First-principles data

formula & space group & case & method & remark & result \\
\hline
211 MAX phase Nb$_{2}$AlC & - & point defect Se$_{C}$, 1-in-8 replacement & hybrid DFT (HSE06) & - & substitutional energy 4.0 eV \\
RhCu$_{2}$In & I-4m2, No. 119 & (100) slab, thickness t = 7.8 Å & GAM & doubtful & D(E) averaged from about 0.2 eV below to about 0.2 eV above E$_{F}$ 0.532 states/eV per atom \\
Co2MoSi3 & R3m & - & r²SCAN+rVV10 & - & calculated maximum bandgap in the neighbourhood of the Fermi energy 0.365 eV; calculated HOMO-LUMO energy gap ΔE$_{HL}$ 0.365 eV \\
BaMgAl2Si & Imm2 & - & DFT (PBEsol) & - & bulk elastic modulus 54 GPa \\
enargite Cu$_{3}$AsS$_{4}$ & - & - & hybrid DFT (HSE06) & doubtful: the result may owe much to the strain of another method's geometry & calculated HOMO-LUMO energy gap ΔE$_{HL}$ 0.976 eV \\
BaAu$_{3}$Ga$_{2}$ & P6/mmm, No. 191 & point defect Hg$_{Au}$, 1-in-18 replacement & r²SCAN+SOC & doubtful: it includes the strain energy of another functional's geometry & substitutional energy 0.5 eV \\
Pt3Cu2Al10 & I4/mmm & neutral Al vacancy (next to 4 Cu), 30-atom cell, from the pure elements & r²SCAN+SOC & doubtful: it includes the strain energy of another functional's geometry & ΔE$_{f}$ 2.4 eV \\
MgIr$_{8}$ & I4/mmm, No. 139 & - & DFT (PBEsol) & - & cell volume per atom 14 Å3/atom \\
Ba$_{3}$Zn$_{4}$Ga$_{2}$ & C2/m, No. 12 & point defect V$_{Ga}^{×}$, 27-atom supercell, referenced to the pure elements & DFT (r2SCAN) & - & ΔE$_{f}$ 1.0 eV \\
Y$_{2}$Ir$_{3}$PtSi$_{4}$ & C222, No. 21 & point defect As$_{Si}$ (site 3 of 3), 1-in-12 replacement & hybrid DFT (HSE06) & - & substitutional energy 0.7 eV \\
CoAl$_{5}$ & P-3m1, No. 164 & - & PET-OMat-S (machine-learned potential) & - & cell volume per atom 15 Å3/atom \\
Ta2NbSi3C6 & P3m1 & neutral Nb-on-Si antisite (site 1 of 3), 36-atom cell & DFT (LDA) & - & D(E) averaged from about 0.4 eV below to about 0.4 eV above E$_{F}$ 0.213 states/eV per atom \\
CePd2Si2 & - & (100) film, about 8 Å thick, with Sr for the outermost Ce & DFT (PBEsol) & - & largest on-site spin moment 0.279 μB \\
Ti$_{3}$Mo$_{2}$Pt & Cmmm, No. 65 & (010) slab, thickness t = 19.9 Å & MS-PBEl & - & calculated band gap 0.0 eV \\
Ge$_{6}$Si$_{3}$C & I-4m2, No. 119 & point defect N$_{C}$, 1-in-5 replacement & DFT (r2SCAN) & - & D(E) averaged from about 0.4 eV below to about 0.4 eV above E$_{F}$ 0.087 states/eV per atom \\
TaTi$_{2}$Sn$_{2}$Se$_{10}$ & P3m1, No. 156 & point defect As$_{Se}$ (site 9 of 10), 1-in-30 replacement & TM & doubtful: it includes the strain energy of another functional's geometry & substitutional energy 1.4 eV \\
CuZrBr$_{6}$ & C2, No. 5 & - & BEEF-vdW & - & largest on-site spin moment 0.407 μB \\
Na2TlInS4 & P2/m & As substituting for S (next to 2 In, 3 Na and 1 Tl), 1 in 16 & hybrid DFT (HSE06) & - & calculated maximum bandgap in the neighbourhood of the Fermi energy 1.021 eV; calculated HOMO-LUMO energy gap ΔE$_{HL}$ 0.000 eV \\
ordered In$_{0.8}$Al$_{0.2}$P & I-4m2, No. 119 & (100) slab, thickness t = 8.2 Å & hybrid DFT (HSE06) & - & EA 3.7 eV \\
ordered Sn$_{2}$CdTe$_{1.5}$S$_{1.5}$ & Amm2, No. 38 & - & optB86b-vdW & - & D(E) averaged from about 0.4 eV below to about 0.4 eV above E$_{F}$ 0.178 states/eV per atom \\
Ca$_{2}$CdSbBi & Cmc2$_{1}$, No. 36 & (100) slab, thickness t = 4.7 Å & DFT (PBEsol) & - & average nearest-neighbour interatomic distance 2.930 angstrom; height difference between the highest and lowest nuclei in the film 3.428 angstrom; shortest interatomic contact 2.847 angstrom \\
ScTa$_{2}$Ga$_{4}$ & - & (101) surface slab, approximately 13 Å thick, indexed in the ordered unit cell, with In on the outermost Ga sites & rMS-RPBEl & - & vacuum work function 4.4 eV \\
ZrPt2S2Se4 & Cm & sheet, 2 layers & r²SCAN+D3(BJ) & - & electron band mass 0.61 m₀ \\
Sc5SiSe4 & I4/m & - & PET-OMAD-S (machine-learned potential) & - & cell volume per atom 20 Å3/atom \\